DFT results

At the DFT (r2SCAN) level, CoTi<sub>2</sub>N<sub>2</sub> (P4/nmm) shows a formation enthalpy of -1.49 eV/atom. According to r2SCAN+rVV10, In5AsP4 (R3m) has a formation enthalpy of -0.35 eV/atom. At the r2SCAN+rVV10 level, InC2 (C2/m) shows a formation enthalpy of 0.03 eV/atom. According to DFT (r2SCAN), Hf<sub>6</sub>V<sub>2</sub>Ge (P-62m) has a formation enthalpy of -0.11 eV/atom. At the DFT (r2SCAN) level, Mg<sub>2</sub>InO<sub>4</sub> (Cm) shows a formation enthalpy of -2.26 eV/atom. At the DFT (r2SCAN) level, Mg<sub>3</sub>MnScN<sub>4</sub> (P2<sub>1</sub>/m) shows a formation enthalpy of -1.01 eV/atom. According to r2SCAN+rVV10, LaNdMn<sub>2</sub>As<sub>2</sub>Te<sub>2</sub> (Pmm2) has a formation enthalpy of -1.23 eV/atom. According to optB86b-vdW, NaLi<sub>3</sub>Bi<sub>2</sub> (P-3m1) has a formation enthalpy of -0.35 eV/atom.